crystal	symmetry	system	functional	remark	result	observed
Ba2RuTaO6	Fm-3m, #225	-	GGA-PBE	-	density of states within about 0.2 eV of the Fermi energy 0.337 states/eV per atom; spin polarisation in the vicinity of the Fermi level -82.96 %; maximum atom-resolved spin moment 0.778 Bohr magnetons	-
1T-platinum diselenide	-	-	PBE+D3(BJ)	-	density of states within about 0.2 eV of the Fermi energy 0.242 states/eV per atom	-
Hg2SSe	R-3m, #166	cell parameters taken from Pb2SSe	GGA-PBEsol	-	density of states within about 0.2 eV of the Fermi energy 0.557 states/eV per atom; average Fermi velocity 4.329 10⁵ m/s; stiffness matrix element C33 39.91 GPa; stiffness matrix element C44 2.70 GPa	-
Ta2PbSiGe4	P-42m	-1% biaxial strain in the (001) plane	r²SCAN	-	density of states within about 0.2 eV of the Fermi energy 0.634 states/eV per atom	-
W2Si3Ge	Amm2, #38	-	GGA-PBEsol	-	density of states within about 0.2 eV of the Fermi energy 0.116 states/eV per atom	-
Cu2HgSnO4	I-42m	-	GGA-PBE	-	density of states within about 0.2 eV of the Fermi energy 0.481 states/eV per atom; spin polarisation in the vicinity of the Fermi level -39.57 %; maximum atom-resolved spin moment 0.104 Bohr magnetons	-
Ni3Cu3Sn2	R3m, #160	P = 5 GPa	r²SCAN	-	density of states within about 0.2 eV of the Fermi energy 0.419 states/eV per atom	-
HfZrTi2Si4	Pmmm, #47	-	r²SCAN+rVV10	-	density of states within about 0.2 eV of the Fermi energy 0.511 states/eV per atom	-
Y2Pd2Pb	P4/mbm, #127	+0.5% axial strain in the [001] direction	GGA-PBEsol	doubtful	density of states within about 0.2 eV of the Fermi energy 0.561 states/eV per atom; strain-induced change in total energy 0.126 meV atom⁻¹	-
HfN	F-43m	+2% biaxial strain in the (110) plane	GGA-PBE	-	density of states within about 0.2 eV of the Fermi energy 0.330 states/eV per atom; average Fermi velocity 7.322 10⁵ m/s	-
zinc silicon nitride	P-6m2, #187	-	r²SCAN+D3(BJ)	-	density of states within about 0.2 eV of the Fermi energy 0.254 states/eV per atom; average Fermi velocity 5.217 10⁵ m/s	-
MnIr2Au	Pmm2, #25	cell parameters taken from MnCo2Au	r²SCAN	-	density of states within about 0.2 eV of the Fermi energy 0.697 states/eV per atom; average Fermi velocity 2.769 10⁵ m/s; spin polarisation in the vicinity of the Fermi level -6.45 %; maximum atom-resolved spin moment 3.533 Bohr magnetons	-
A15 V3Pb	-	-	rVV10	-	density of states within about 0.2 eV of the Fermi energy 1.549 states/eV per atom	-
TiTa2NbC4	P2/m, #10	+1.5% biaxial strain parallel to (001), zero out-of-plane strain	GGA-PBEsol	-	density of states within about 0.2 eV of the Fermi energy 0.350 states/eV per atom; strain-induced change in total energy 10.84 meV atom⁻¹; mean in-plane stress (negative in compression) 10.58 GPa	-
gray antimony (Sb)	-	+1% (0001) biaxial strain	GGA-PBEsol	doubtful	density of states within about 0.2 eV of the Fermi energy 0.087 states/eV per atom	-
nickel	P63/mmc, #194	-	GGA-PBEsol	-	density of states within about 0.2 eV of the Fermi energy 1.759 states/eV per atom; average Fermi velocity 2.110 10⁵ m/s; spin polarisation in the vicinity of the Fermi level -80.18 %; maximum atom-resolved spin moment 0.634 Bohr magnetons	Ni (fcc, Fm-3m): ordered moment = 0.6 μB (for Ni, 0 K, neutron diffraction)
CdPbO3	R32, #155	cell parameters taken from CdSnO3	GGA-PBEsol	doubtful	density of states within about 0.2 eV of the Fermi energy 0.050 states/eV per atom	-
Mn3Fe3GaSi	R3m, #160	-	GGA-PBE	doubtful	density of states within about 0.2 eV of the Fermi energy 0.586 states/eV per atom; spin polarisation in the vicinity of the Fermi level 69.00 %; maximum atom-resolved spin moment 2.473 Bohr magnetons	-
WTi3Si2Ge2	Pm, #6	-	GGA-PBEsol	-	density of states within about 0.2 eV of the Fermi energy 0.526 states/eV per atom	-
NbMo	Pm-3m, #221	-	r²SCAN	-	density of states within about 0.2 eV of the Fermi energy 0.567 states/eV per atom; average Fermi velocity 8.569 10⁵ m/s; ΔE (vs. Cmm2 phase) -64.66 meV atom⁻¹	-
Ga2NP	R3m	on the lattice of Al2NP	GGA-PBE	-	density of states within about 0.2 eV of the Fermi energy 0.075 states/eV per atom	-
Hf2CN	P4/mmm, #123	-	GGA-PBE	-	density of states within about 0.2 eV of the Fermi energy 0.222 states/eV per atom; average Fermi velocity 8.949 10⁵ m/s; Hill shear modulus 192.2 GPa; Young's modulus (Voigt–Reuss–Hill average) 459.3 GPa; stiffness matrix element C11 500.7 GPa; stiffness matrix element C12 147.5 GPa	-
Zr2SSe2Te	-	free-standing 2D crystal, biaxial in-plane strain ε = -1%	GGA-PBEsol	doubtful	density of states within about 0.2 eV of the Fermi energy 0.164 states/eV per atom	-
TaMo5	P2/m, #10	-	GGA-PBE	-	density of states within about 0.2 eV of the Fermi energy 0.506 states/eV per atom	-
MoAg	Cmmm, #65	-	rSCAN	-	density of states within about 0.2 eV of the Fermi energy 0.699 states/eV per atom; average Fermi velocity 5.720 10⁵ m/s	-
Ta3W4Ag	Pm, #6	-	WC	-	density of states within about 0.2 eV of the Fermi energy 0.721 states/eV per atom	-
AgCuPdAl	F-43m, #216	cell parameters taken from AgCuPdSn	WC	-	density of states within about 0.2 eV of the Fermi energy 0.356 states/eV per atom; average Fermi velocity 10.31 10⁵ m/s	-
NiCuGe2	Pnnm	-	GGA-PBE	-	density of states within about 0.2 eV of the Fermi energy 0.414 states/eV per atom	-
hcp silver	-	+1% axial strain in the [0001] direction	SCC-DFTB (tight binding)	-	density of states within about 0.2 eV of the Fermi energy 0.352 states/eV per atom; average Fermi velocity 10.86 10⁵ m/s; strain-induced change in total energy 0.692 meV atom⁻¹; σ_uniaxial (tensile > 0) 0.848 GPa	-
PtCuSn2	P-3m1, #164	-	r²SCAN+rVV10	-	density of states within about 0.2 eV of the Fermi energy 0.310 states/eV per atom; average Fermi velocity 10.56 10⁵ m/s	-
Cu3GeO4	Cm, #8	P = 3 GPa	rev-vdW-DF2	-	density of states within about 0.2 eV of the Fermi energy 0.536 states/eV per atom	-
TaZrSi2	Pmc21, #26	-	GGA-PBEsol	-	density of states within about 0.2 eV of the Fermi energy 0.426 states/eV per atom	-